Crystal & Space group & Functional & Result \\
\hline
CuMoO$_{4}$-III & - & r2SCAN meta-GGA & largest spin magnetic moment in an atom-centered sphere 0.65 Bohr magnetons \\
monoclinic UCr$_{5}$P$_{3}$ & #11 & r2SCAN meta-GGA & largest spin magnetic moment in an atom-centered sphere 2.87 Bohr magnetons \\
Na2LuF6 & P1 & r2SCAN meta-GGA & largest spin magnetic moment in an atom-centered sphere 0.46 Bohr magnetons \\
hexagonal Hf$_{6}$FeBi$_{2}$ & #189 & r2SCAN meta-GGA & largest spin magnetic moment in an atom-centered sphere 1.73 Bohr magnetons \\
triclinic LiFe(AsO$_{4}$)(OH) & #2 & r2SCAN+U & largest spin magnetic moment in an atom-centered sphere 4.06 Bohr magnetons \\
orthorhombic FeRh$_{6}$Ga$_{5}$ & #65 & r2SCAN meta-GGA & largest spin magnetic moment in an atom-centered sphere 3.38 Bohr magnetons \\
tetragonal Cr$_{2}$MnPd$_{9}$ & #123 & r2SCAN meta-GGA & largest spin magnetic moment in an atom-centered sphere 4.26 Bohr magnetons \\
trigonal KW$_{3}$Cl$_{9}$ & #162 & r2SCAN+U & largest spin magnetic moment in an atom-centered sphere 1.59 Bohr magnetons; mean spin-splitting energy over the uppermost 1 eV of the occupied bands 0.016 eV; average spin splitting within 1 eV above the conduction band minimum 0.010 eV; relative energy of the lowest-lying non-altermagnetic spin structure (lowest altermagnet taken as zero) -0.2 meV per magnetic atom \\
CoRh6Pt2 & C2/m & r2SCAN meta-GGA & largest spin magnetic moment in an atom-centered sphere 2.28 Bohr magnetons \\
cubic SrRhF$_{6}$ & #225 & r2SCAN meta-GGA & largest spin magnetic moment in an atom-centered sphere 0.59 Bohr magnetons \\
orthorhombic YFeGe$_{2}$ & #62 & r2SCAN meta-GGA & largest spin magnetic moment in an atom-centered sphere 2.53 Bohr magnetons; mean spin-splitting energy over the uppermost 1 eV of the occupied bands 0.067 eV; average spin splitting within 1 eV above the conduction band minimum 0.056 eV; maximum current spin polarization 17 %; relative energy of the lowest-lying non-altermagnetic spin structure (lowest altermagnet taken as zero) 38 meV per magnetic atom \\
hexagonal Zr$_{2}$Co$_{12}$Si$_{7}$ & #174 & r2SCAN meta-GGA & largest spin magnetic moment in an atom-centered sphere 1.29 Bohr magnetons \\